At the HSE06 level, BaAg2CuV2O8 (space group P-1, No. 2) shows a theoretical minimum vertical gap between the valence and conduction bands of 3.11 eV.
At the r2SCAN level, Fe4Ni15Zn (space group P4/mmm, No. 123) shows a minimum Fe–Ni interatomic distance of 2.45 Å, a nearest-neighbour spacing d(Ni–Ni) of 2.47 Å and a minimum Ni–Zn interatomic distance of 2.49 Å.
At the r2SCAN+rVV10 level, InSn2Se3 (space group Immm, No. 71) shows a Se 4p PDOS per atom integrated over occupied states of 4.5 and a Se 4p-band center vs. E_F (occupied states) of -3.55 eV.
According to HSE06, K2NiF5 (space group P4/mmm, No. 123) has a theoretical energy band gap of 3.67 eV.
According to r2SCAN shifted to the HSE06 gap, ZrOF2 (space group Pnna) has an optical absorption edge at 1 μm⁻¹ (direct transitions only) of 6.32 eV, a theoretical absorption onset relative to the band gap of 0.00 eV, an optical absorption edge at 10 μm⁻¹ (direct transitions only) of 6.37 eV, a direct optical absorption coefficient α at λ = 589 nm of 0.00 per μm and an ideal solar cell efficiency η (thickness L = 0.5 μm, direct absorption) of 0.0 %.
According to r2SCAN, Ti5TaC3 (space group C2/m, No. 12) has a Ti-3d N(E_F) per eV per Ti atom of 0.77, a Ta-5d N(E_F) per eV per Ta atom of 0.49 and a C-2p N(E_F) per eV per C atom of 0.055.
According to r2SCAN, Zr2PdAl6 (space group P-3m1, No. 164) has an ε″ (interband, 3 eV) of 19 and an ε″ (interband, 5 eV) of 11.
According to HSE06, NaCa2RhO4 (space group Cmmm, No. 65) has a theoretical minimum vertical gap between the valence and conduction bands of 2.73 eV and a theoretical E_g^SOC of 2.73 eV.